First-principles data

Q: What does r²SCAN give for Ni₂RhPt₅ in Pbam?
A: The states at Fermi level with spin-orbit coupling is 1.29 per eV per atom and the cohesive energy with spin-orbit coupling is 5.09 eV/atom.

Task: estimate the r²SCAN result for Cu₂Cr₃HfSe₈ in R3̄m.
Answer: band centre from the Fermi level (filled shells, Se 4p) -3.06 eV

Q: What does r²SCAN+rVV10 give for CsRbAu₂Se₂ in Amm2?
A: The energy above hull is 6 meV/atom, the cohesive energy is 3.27 eV/atom, the density is 6.42 g/cm³ and the formation energy with spin-orbit coupling is -0.815 eV/atom.

Q: What does r²SCAN give for NiPdCuSn in F4̄3m?
A: The mean Bader charge (Ni) is -0.15 e, the mean Bader charge (Pd) is -0.57 e, the mean Bader charge (Cu) is 0.13 e and the mean Bader charge (Sn) is 0.59 e.

Q: What does r²SCAN+rVV10 give for C31H34Co3O6P3 in P1?
A: The hole mass (at 10° from [10−1]) is 42 m_e.

Task: estimate the r²SCAN with spin–orbit coupling result for La3MnN5 in I4/mcm.
Answer: orbital moments (spins along c, Mn) -0.011 μB and orbital moments (spins along a, Mn) -0.008 μB

Q: What does r²SCAN give for LaGa₂Al in Ama2?
A: The electrons per atom (filled shells, Ga 4p) is 2.0, the band centre from the Fermi level (filled shells, Ga 4p) is -2.98 eV, the electrons per atom (filled shells, Al 3p) is 2.0 and the band centre from the Fermi level (filled shells, Al 3p) is -3.05 eV.

Task: estimate the r²SCAN+U shifted to the HSE06 gap result for Tl₃MoF₇ in Cm.
Answer: refractive index at 589 nm (at 16° from a) 1.88, refractive index at 589 nm (at 22° from c) 1.91 and refractive index at 589 nm (along b) 1.92

Task: estimate the r²SCAN+U result for CdFe(SO₄)₂ in C2/m.
Answer: net moment 0.00 μB per atom

Task: estimate the r²SCAN+rVV10 result for C₆H₆AgNO₃S in P2₁/c.
Answer: field gradient Vzz (Ag) -11.3 ×10²¹ V/m², field gradient's asymmetry (Ag) 0.23, field gradient Vzz (N) -5.52 ×10²¹ V/m², field gradient's asymmetry (N) 0.56, quadrupole coupling size (N) 2.73 MHz and highest NQR line (N) 2.42 MHz

Q: What does r²SCAN give for Nb₁₄MoZn in P4/mmm?
A: The mean Bader charge (Nb) is 0.10 e, the mean Bader charge (Mo) is -0.66 e and the mean Bader charge (Zn) is -0.71 e.

Task: estimate the r²SCAN result for Th₃P₂N₂ in R3̄m.
Answer: theoretical least direct gap with spin-orbit coupling 1.37 eV